Calculated properties

formula & space group & case & method & remark & result \\
\hline
HgAt2 & P42/nmc & Cu substituting for Hg, 1 in 8 & optB88-vdW & doubtful: it includes the strain energy of another functional's geometry & ΔE$_{sub}$ 0.7 eV \\
orthorhombic BaPd$_{4}$B (barium palladium boride) & #62 & (001)-oriented surface, slab thickness = 11.9 Å & r²SCAN & - & work function 2.9 eV \\
orthorhombic ordered In$_{0.5}$Al$_{0.5}$P$_{0.25}$As$_{0.75}$ & #25 & Ge dopant on a P site, 1/4 substitution & MS2 & - & calculated width of the largest electronic gap close to E$_{F}$ 1.215 eV; calculated ε(lowest unoccupied) − ε(highest occupied) 0.000 eV \\
tetragonal Sc$_{5}$GeTe$_{4}$ & #87 & - & PET-OMat-S (machine-learned potential) & - & average volume per atom 25 Å3/atom \\
InGaF6 & P-31c & neutral Ga-on-In antisite, 48-atom cell, from the pure elements & HSE06 & doubtful: it includes the strain energy of another functional's geometry & E$_{form}$ -0.3 eV \\
VNiGe & Pnma & (001) surface, 10.5 Å film & r²SCAN & - & mean nearest-neighbour (NN) spacing 2.382 Å; height difference between the highest and lowest nuclei in the film 9.517 Å; smallest interatomic separation 2.287 Å \\
Ba5Zn3Cd3 & P-6m2 & - & PET-OMat-S (machine-learned potential) & - & elastic stiffness c44 5.81 GPa; highest Gamma-point phonon wavenumber of the calculated cell 169.9 cm-1; enthalpy of mixing ΔH$_{mix}$ from the P$\bar{6}$m2 end members Ba$_{5}$Zn$_{6}$ and Ba$_{5}$Cd$_{6}$ -11.69 meV/atom; VRH Poisson's ratio 0.335; aggregate compressional wave velocity V$_{P}$ 2.324 km s⁻¹; v$_{t}$ (polycrystal) 1.158 km s⁻¹ \\
orthorhombic Ir$_{2}$Ni intermetallic & #62 & (001)-oriented surface, slab thickness = 11.8 Å & HSE06 & doubtful: it includes the strain energy of another functional's geometry & specific surface energy 2.6 J m⁻² \\
monoclinic PbSnSSe & #8 & - & r²SCAN & - & average volume per atom 28 Å3/atom \\
Ca2Pt3PdGe4 & C222 & Bi substituting for Ge (site 2 of 3), 1 in 12 & PBEsol & - & a-axis lattice constant 6.080 Å; unit-cell parameter b 6.080 Å; unit-cell edge length c 10.27 Å; avg. dopant–NN distance (4 neighbors) 2.744 Å; ΔV$_{atom}$/V$_{atom}$ 2.743 % \\
monoclinic GaAl$_{5}$P$_{3}$As$_{3}$ & #6 & neutral Ga-on-Al antisite (site 2 of 5), 24-atom host supercell & HSE06 & - & calculated width of the largest electronic gap close to E$_{F}$ 2.028 eV; calculated ε(lowest unoccupied) − ε(highest occupied) 2.028 eV \\
tetragonal ordered PbSe$_{0.5}$Te$_{0.5}$ & #123 & Br dopant on a Se site (site 1 of 2), 1/6 substitution & PBEsol & - & calculated ε(lowest unoccupied) − ε(highest occupied) 0.000 eV \\
monoclinic TaW$_{3}$SSe$_{7}$ & #8 & neutral vacancy on the W sublattice (next to 2 S and 4 Se), pure-element reservoirs, 24-atom supercell & rVV10 & - & E$_{form}$ 4.0 eV \\
trigonal NaAg$_{2}$TlSe$_{2}$ (sodium silver thallium selenide) & #164 & - & PBEsol & - & average volume per atom 23 Å3/atom \\
tetragonal RhSn$_{4}$ intermetallic & #125 & (100)-oriented surface, slab thickness = 12.6 Å & r²SCAN+SOC & - & work function 4.3 eV \\
trigonal Ba$_{3}$LaSn$_{2}$O$_{9}$ (barium lanthanum tin oxide) & #164 & In dopant on a Sn site, 1/4 substitution & vdW-DF2 & doubtful: it includes the strain energy of another functional's geometry & ΔE$_{sub}$ 2.1 eV \\
orthorhombic HfTi$_{2}$C (hafnium titanium carbide) & #65 & - & r²SCAN & - & ΔE$_{f}$ -0.5 eV/atom \\
monoclinic Cu$_{5}$Sb (copper antimonide) & #12 & - & r²SCAN & - & average volume per atom 13 Å3/atom \\
monoclinic Ca$_{2}$Sc$_{2}$AlZn$_{7}$ intermetallic & #4 & middle pair & PBEsol & doubtful & pair binding energy (negative = bound) 0.029 eV \\
monoclinic Ge$_{2}$Si$_{3}$C$_{3}$ & #6 & - & r²SCAN & - & near-Fermi-level density of states (DOS, window half-width ≈ 0.4 eV) 0.173 states/eV per atom \\
rhombohedral Ta$_{6}$Nb intermetallic & #148 & neutral vacancy on the Nb sublattice, 35-atom host supercell & PBEsol & - & near-Fermi-level density of states (DOS, window half-width ≈ 0.4 eV) 1.291 states/eV per atom \\
orthorhombic Ta$_{5}$Si$_{3}$ (tantalum silicide) & #69 & Pt dopant on a Ta site (site 1 of 3), 1/20 substitution & HSEsol & - & near-Fermi-level density of states (DOS, window half-width ≈ 0.4 eV) 0.325 states/eV per atom \\
ZrTa8Nb2 & C2/m & (001) surface, 7.1 Å film & r²SCAN+D3(BJ)+SOC & - & work function 3.8 eV \\
hexagonal ZrNb$_{3}$N$_{4}$ (zirconium niobium nitride) & #187 & - & PBEsol & - & softest optical mode frequency at q = 0 (negative if unstable) 120.3 cm-1 \\
hexagonal YSi$_{2}$ & - & - & BEEF-vdW & - & near-Fermi-level density of states (DOS, window half-width ≈ 0.4 eV) 0.524 states/eV per atom \\
orthorhombic Mg$_{3}$ZrPt$_{2}$ intermetallic & #26 & neutral vacancy on the Mg sublattice (next to 6 Mg, 4 Pt and 2 Zr), 24-atom host supercell & r²SCAN & - & avg. 1NN radial relaxation around the defect (+ outward, − inward) -0.026 Å; max. displacement of host atoms 0.904 Å \\
CoNi3Cu4 & P4mm & Cd substituting for Cu (site 2 of 3), 1 in 16 & r²SCAN & - & near-Fermi-level density of states (DOS, window half-width ≈ 0.4 eV) 0.639 states/eV per atom; spin polarization P close to the Fermi level -52.23 %; total magnetic moment per cell 14.43 μB; maximum local spin moment 2.003 μB \\
orthorhombic WPd$_{4}$Au intermetallic & #47 & (110)-oriented surface, slab thickness = 6.8 Å & EAM (force field) & - & specific surface energy 1.5 J m⁻² \\
cubic Mn$_{2}$Rh$_{6}$B (manganese rhodium boride) & #225 & (111)-oriented surface, slab thickness = 17.9 Å & r²SCAN & - & specific surface energy 2.1 J m⁻² \\
tetragonal FeCu$_{4}$S$_{4}$ (iron copper sulfide) & #121 & - & MACE-MPA-0 (machine-learned potential) & - & G$_{Hill}$ 36.27 GPa; Hill-averaged Young's modulus 91.76 GPa; elastic stiffness c11 100.7 GPa; elastic stiffness c12 47.15 GPa; elastic stiffness c13 48.65 GPa; elastic stiffness c33 94.92 GPa \\
rhombohedral ordered Hf$_{1.5}$Zr$_{0.5}$CN(11$\bar{2}$0) surface & #160 & slab thickness = 6.5 Å & r²SCAN+SOC & doubtful: it includes the strain energy of another functional's geometry & specific surface energy 3.3 J m⁻² \\
trigonal VSi$_{2}$ (vanadium silicide) & #153 & Pb dopant on a vanadium site, 1/9 substitution & LDA & - & near-Fermi-level density of states (DOS, window half-width ≈ 0.4 eV) 0.444 states/eV per atom \\